Compound  System  Theory  Remark  Result
α-quartz SiO₂  Cu-S pair (Cuᵢ–S_O), charge 0, spin 1/2, about C1 symmetry, nucleus: O with 2 Si at 1.61 to 1.63 Å, 3.4 Å from the atom with the most spin  DD-PBE0 on HSE06 geometries  this charge is never the stable one  isotropic ¹⁷O hyperfine constant A_iso -11.8 MHz; axial component of the ¹⁷O hyperfine tensor, (A∥ − A_iso)/2 -3.01 MHz; oxygen-17 quadrupole coupling constant (QCC) -5.40 MHz; net spin within the atom's Voronoi cell 0.018 electrons
Zn/W co-substituted wurtzite AlN with cation-site fractions of 12.5% Zn and 4.17% W  stress-free, one quasi-random Al40Zn6W2N48 cell, uniform polarization reversal through the layered hexagonal structure  r2SCAN+rVV10  -  mean anion displacement relative to the cations 1.176 Å; effective anion charge averaged over the switching path -2.98 e